Formula, Space group, Case, Method, Remark, Result
interstitial B at the coincidence interface of Si-terminated CoSi2(111) with N-terminated wurtzite AlN(000-1), -, "1.10 nm² of interface per solute atom, surface cell ratio 9:13, relative rotation 13.9°, residual AlN strain 0.7% / 0.7%", GGA-PBEsol, "the same calculation in r2SCAN missed its lab check; an idealized interface, with no sites tried inside the AlN; it's nearly two separate defects in one place; may depend strongly on the coverage; on the faces it's nearly two separate defects; the conductor would break within itself first; includes a transfer of charge that parted faces wouldn't have", "Rice-Wang change in work of separation per solute atom, solute on the AlN fracture surface (negative if embrittling) -4.24 eV"
"Zn/NiSi(010) (single adatom, clean surface, Pnma setting with b shortest)", -, -, r2SCAN+rVV10, "this method missed its lab check on metal adatoms; probably depends on the cell's size; the thin slab distorts; the surface is metastable, as it has a lower form", adsorption energy referenced to the isolated gas-phase atom (negative if bound) -2.071 eV
cubic yttrium sesquioxide, -, "oxygen divacancy, charge 0, atom: O with 4 Y at 2.27 to 2.30 Å, 2.9 Å from the defect", HSE06 ΔSCF on r2SCAN geometries, such values missed their lab check, O 1s core-level shift relative to the perfect crystal -0.06 eV
"CH3CCH(ads) on (Al,Ni)-terminated NiAl(110) with Al(CH3)(ads) already present at 5.3 nm⁻²", -, supercell area of 0.94 nm², r2SCAN+rVV10//rev-vdW-DF2, the same calculation in rev-vdW-DF2 missed its lab check on clean surfaces, "adsorption energy (negative values indicate binding) -1.95 eV; E_ads − E_ads(clean surface), positive if weaker 0.34 eV"
polar orthorhombic (Pca21) HfO2 with Sc on 6.25% of the cation sites and compensating vacancies on 1.56% of the O sites, -, "(111) film at +2% biaxial strain, one quasi-random Hf30Sc2O63 cell, uniform polarization reversal with oxygen crossing the cation planes, through Pbcm", r2SCAN+rVV10, not checked against measurements, "ferroelectric switching energy barrier 176.7 meV per formula unit; energy of the switched state referenced to the as-built state, dopants staying on the same sites -3.6 meV per formula unit; switched charge density along c divided by two (Ps) 70.6 μC/cm²; projection of the spontaneous electric polarisation onto the film normal 40.1 μC/cm²"
Si46N32C26H28 model of a-SiCN:H at 21 at% H, -, "reaction Si-C + H2 → Si-H + H-C of one molecule with one Si-C bond, at one 2.03 Å bond picked for a low transition state, with the attacked Si bonded to 2 N and 2 C, and the leaving C to 4 Si at angles of 112°, 121° and 131° to the bond, in the product", r2SCAN+rVV10, the glass is a bond-switching model, distance of the departing carbon atom from the attacked silicon atom 3.06 angstrom; Si–H distance (attacked atom to the molecule's attacking atom) 1.48 angstrom; d(H_attacking–H_transferred) 1.62 angstrom; r(leaving C···transferred H) 1.07 angstrom
gaseous TaClBr3, -, name: tribromochlorotantalum, G0W0@ωB97X-D3(BJ)//ωB97X-D3(BJ), not checked against measurements, "ionisation energy of occupied level 7, counted from the highest, degenerate levels grouped 12.6 eV; ionisation energy of occupied level 8, counted from the highest, degenerate levels grouped 12.9 eV; ionisation energy of occupied level 9, counted from the highest, degenerate levels grouped 13.0 eV; ionisation energy of occupied level 10, counted from the highest, degenerate levels grouped 13.1 eV; ionisation energy of occupied level 11, counted from the highest, degenerate levels grouped 13.2 eV; ionisation energy of occupied level 12, counted from the highest, degenerate levels grouped 14.1 eV"
isolated Mo adatom on 2 ML of pseudomorphic Mo on Ru(0001), -, -, RPBE, "the same calculation in r2SCAN+rVV10 missed its lab check on metal adatoms; the adatom is partly embedded, or the surface buckles under it; the added element's arrangement is assumed", adsorption energy referenced to the isolated gas-phase atom (negative if bound) -4.430 eV
"OH-saturated 4H-SiC(0001), each outermost Si carrying one OH", -, "ordered monolayer of the aminosilane C16H21NSi (O-H* + R-SiMe2(NMe2) → O-SiMe2R* + HNMe2, R = biphenyl-4-yl), 3.05 molecules per square nanometre, with 2 in the computational cell", rev-vdW-DF2, not checked against measurements; on the hexagonally stacked one of this polytype's two terraces, "SAM formation energy per molecule vs the unfunctionalized surface and gas-phase precursor (negative if exothermic) -0.32 eV; ΔE_rxn per unit area (vs uncoated surface + gas, negative if exothermic) -1.0 eV/nm²"
hydroxylated m-HfO2(001) with 7.6 bridging OH per nm², -, "reaction O-H* + O-GaMe2* → (O)2GaMe* + CH4 (later ligand exchange; following O-H* + GaMe3 → O-GaMe2* + CH4; the grafted Ga is bonded to two O of the surface), cell area 1.06 nm²", RPBE//r2SCAN+rVV10, not checked against measurements, "ΔE (reaction, separated products, best site found) -0.79 eV"
gas-phase dissociative ionization e⁻ + MgCp(tBu) → Mg(tBu)⁺ + Cp + 2 e⁻, -, -, r2SCAN-D4//ωB97X-D3(BJ), not checked against measurements, 0 K thermochemical threshold energy 9.68 eV
a shorted capacitor of polar (Pca21) Hf0.5Zr0.5O2 (001) between W(110) electrodes, -, "8 cation planes thick, ordered alloy, bcc W strained to fit the film, abrupt single-domain model, polarization counted from cubic fluorite, with Mo in place of all the outermost cations and 1 O added for each outermost cation at its top interface, polarized away from the top interface, planes counted from the interface that the polarization points away from", r2SCAN+rVV10, not checked against measurements, layer-averaged cation Bader charge (cation layer 7) 2.66 e; layer-averaged cation Bader charge (cation layer 8) 2.30 e
vacuum-separated HfO2 (100) slab containing 6 cation planes and constructed from the non-centrosymmetric orthorhombic structure (space group Pca2_1), -, "polar axis c, 1×2 cell, bare, 1 Nb for Hf and 1 N for O per 51 Å² cell, dopants in the outermost cation layer", PBEsol on r2SCAN+rVV10 geometries, the same calculation in r2SCAN+rVV10 missed its lab check; the doped film is only metastable; the doped film is only metastable with the dopants in the middle, "segregation energy relative to the film centre, negative if favourable -0.814 eV per Nb"
H-terminated Si0.5Ge0.5(100)-(2×1) with one H per dimer atom, -, "etch step (*Ge)2(*SiH)Ge• + C2F6(g) → (*Ge)2(*SiH)GeF + CF3(CF2)(g) (the dangling bond taking F from C2F6), cell area 1.22 nm²", transition-state theory on RPBE//r2SCAN+rVV10, r2SCAN+rVV10 missed its lab check on barriers; one random arrangement of the alloy; semilocal DFT tends to lower or remove radicals' barriers, log10 of the reaction rate per free site in s⁻¹ from the gas phase at 1 Torr and 25 °C -18.8; log10 of the reaction rate per free site in s⁻¹ from the gas phase at 1 Torr and 250 °C -9.6; log10 of the reaction rate per free site in s⁻¹ from the gas phase at 1 Torr and 600 °C -4.5
hydroxylated wurtzite ZnO(0001) (5.6 bridging OH/nm²), -, "C atom (bonded to 3 H and C) of intact adsorbed EtSH, 0.92 nm⁻² coverage", PBEsol ΔSCF on r2SCAN+rVV10 geometries, "not checked against measurements; the slab has an unscreened polarization field; at best metastable, as a reacted form is lower; a bond of the surface opens", C 1s binding energy shift relative to C bonded to 3 H and C in gas-phase ethanethiol -2.06 eV
"Ge(100)-(2×1) with one OH and one H on each dimer, all OH on the same side of the dimer row", -, "recoil ejection of GeH from the surface, GeH with 3 Ge-Ge bonds to the surface given 8.223 eV of translational energy straight out along the normal, its Ge starting 2.12 Å under the highest atom, single run in a 1.28 nm² cell at 0 K", r2SCAN molecular dynamics, -, z(11.8 fs) − z(0) for GeH 0.54 angstrom; z(23.8 fs) − z(0) for GeH 1.03 angstrom; z(38.8 fs) − z(0) for GeH 1.54 angstrom; z(55.3 fs) − z(0) for GeH 2.01 angstrom; z(75.67 fs) − z(0) for GeH 2.52 angstrom; z(98.26 fs) − z(0) for GeH 3.01 angstrom
an O vacancy near the interface of amorphous La2O3 on amorphous SiO2, -, "4.0 Å into the amorphous La2O3 from interface 2, at a site bonded to 4 La", HSE, one site in one model; a metastable level; the glass itself may hold the carrier; not converged with the cell's size; this method missed its lab check, thermodynamic transition level ε(+1/0) relative to the valence band maximum of amorphous La2O3 3.86 eV; energy from the +1/0 transition level up to the amorphous La2O3 CBM 0.87 eV; thermodynamic transition level ε(+1/0) relative to the valence band maximum of amorphous SiO2 5.95 eV; energy from the +1/0 transition level up to the amorphous SiO2 CBM 1.52 eV
ligand redistribution RhH(CO)4(g) + Ga(CH3)3(g) → Rh(CH3)(CO)4(g) + GaH(CH3)2(g), -, -, ωB97M-V//ωB97X-D3(BJ), not checked against measurements, reaction enthalpy ΔHr (298 K) 65.0 kJ/mol; reaction Gibbs energy ΔrG at 100 °C and 1 bar 66.9 kJ/mol; reaction Gibbs energy ΔrG at 200 °C and 1 bar 67.1 kJ/mol; reaction Gibbs energy ΔrG at 300 °C and 1 bar 67.2 kJ/mol; reaction Gibbs energy ΔrG at 400 °C and 1 bar 67.2 kJ/mol
wurtzite aluminium nitride, P63mc, "Ca-for-Al substitution neighboring a S-for-N substitution, most favourable atomic arrangement for each defect charge", HSE, not checked against measurements, "lowest principal value of the elastic dipole tensor for q = +1, EF = E_VBM (positive = expansive) 30.7 eV; intermediate principal value of the elastic dipole tensor (positive = expansive) for charge state +1, Fermi level at the VBM 31.0 eV; P_max(q = +1, EF = E_VBM), largest eigenvalue of the elastic dipole tensor (positive = expansion) 32.2 eV"
amorphous In-Zn oxide (In:Zn = 2:1), -, "O atom (bonded to 3 In; 2.97 Å from the defect) at an O vacancy (charge 0; the missing O was bonded to 3 In and 1 Zn; nearest metals Zn at 1.8 Å, In at 1.8 Å, In at 2.5 Å, In at 2.7 Å and Zn at 3.8 Å)", r²SCAN, such values missed their lab check; a learned potential made the glass, nuclear quadrupole coupling constant C_Q of ¹⁷O 3.83 MHz; asymmetry parameter η of the electric field gradient tensor 0.43
O-vacancy–2H complex near the interface of an Al2O3 overlayer on GaN(0001), -, depth 0.8 Å in a-Al2O3 from interface 1 with the Ga face (0001) of GaN, r²SCAN, one site in one model; a lower structure may be missing; the passivant doesn't stay bonded at the defect; a nearby site is lower; a lower state of another sort isn't counted; includes a wider rearrangement of the stack; not checked against measurements, binding energy (positive if bound) relative to 2 separate atoms of interstitial H 5.1 Å into the amorphous Al2O3 (Fermi level at the VBM of GaN) -3.41 eV
bare Rh(111), -, "ordered monolayer of the alkyne C20H38 (R-C≡CH → RCC* + ½ H2, R = octadecyl), 5.36 molecules per nm², 1 per cell", rev-vdW-DF2, this kind of calculation missed its lab check, "z_max(molecules) − z_max(uncoated surface), excluding H atoms 24.8 angstrom"
"Mo(110) surface, no adsorbates or surface termination groups", -, "reaction B2H6 → H* + B2H5* (dissociative adsorption), 1.12 nm² supercell", r2SCAN+rVV10, not checked against measurements, "E_ads before reaction (negative = bound) -1.25 eV; overall reaction energy, from the separated reactants to the product -2.07 eV"
a-In2O3, -, "O atom (bonded to 4 In; 3.45 Å from the defect) at interstitial H (charge +1; as a hydroxyl; nearest metals In at 2.6 Å, In at 2.6 Å, In at 2.6 Å, In at 2.7 Å and In at 2.8 Å)", r²SCAN, such values missed their lab check; a learned potential made the glass, nuclear quadrupole coupling constant C_Q of ¹⁷O -2.73 MHz; asymmetry parameter η of the electric field gradient tensor 0.46